Computed values

Calculations on In2Ga5PSb6 (R3m) (at 1 GPa) with optPBE-vdW yield an atomic volume of 30.2 A^3/atom.